First-principles data

Crystal  Space group  System  Functional  Remark  Result
chalcopyrite zinc tin diarsenide  I-42d, no. 122  iron replacing tin, 1 in 10  MS1  -  calculated HOMO-LUMO gap 0.000 eV
AlIn7P2Sb6  Pm  -  PET-OMat-S (machine-learned potential)  -  Hill shear modulus 19.49 GPa; modulus of elasticity (Hill average) 50.48 GPa; maximum zone-centre phonon frequency ω_max of the modelled cell 298.3 cm⁻¹; ΔE_mix vs. R3m Al4PSb3 and R3m In4PSb3 15.89 meV per atom; VRH Poisson's ratio 0.295; empirical-model Hv 2.943 GPa
In3Ga2P2As3  Cm  -  DFT-r2SCAN  -  calculated direct gap Eg,dir 0.640 eV
Cu2 S2 Se1 Sn1  Cmc21, no. 36  -  TM  doubtful: it includes the strain energy of another functional's geometry  formation enthalpy -0.27 eV/atom
MgLa3Zn4  R-3m  -  DFT-r2SCAN  -  D(E) averaged from about 0.2 eV below to about 0.2 eV above EF 0.755 states/eV per atom
Al1 Ti2  P63/mmc, no. 194  neutral titanium vacancy (11-fold site), 36-atom cell, Al-rich  DFT-r2SCAN  -  ΔEf 1.52 eV
cadmium indium selenide (CdIn2Se4)  I-42m, no. 121  neutral cadmium vacancy, 28-atom cell, from the pure elements  AM05  doubtful: it includes the strain energy of another functional's geometry  ΔEf 2.57 eV
In3P2As  Cc  (010) surface, 18.9 Å film  DFT (LDA)  -  E_vac − E_VBM 5.13 eV
Co2 Ni8 Pt1  C2/m, no. 12  -  DFT-HSE06  doubtful: the cells may be in different spin or electronic states, so their differences needn't come from the stated change  D(E) averaged from about 0.4 eV below to about 0.4 eV above EF 0.366 states/eV per atom; degree of spin polarisation around EF -42.87 %; highest spin moment of any atom 2.146 μB
YRu4Sn6  I-42m  Bi substituting for Sn (site 1 of 2), 1 in 18  DFT (LDA)  -  D(E) averaged from about 0.4 eV below to about 0.4 eV above EF 0.524 states/eV per atom
Sb6STe8  -  sheet  DFT-r2SCAN  doubtful  E_vac − E_VBM 5.35 eV
SrEuAg2Cu2Ge4  C222  -  MACE-MPA-0 (machine-learned potential)  -  bulk modulus 65 GPa
Y5PdCu4  P4/mmm  (110) surface, 9.7 Å film  DFT-HSE06  -  vacuum work function 3.20 eV
Pt1 S7 Sn1 Te1 V2  Cm, no. 8  -  SevenNet-0 (machine-learned potential)  -  formation enthalpy -0.58 eV/atom
NiAgCu5  I4mm  -  DFT-r2SCAN  doubtful: it includes the strain energy of another functional's geometry  formation enthalpy 0.07 eV/atom
InNbO4  P2/c  (010) surface, 11.6 Å film  r2SCAN+SOC  -  EA 3.58 eV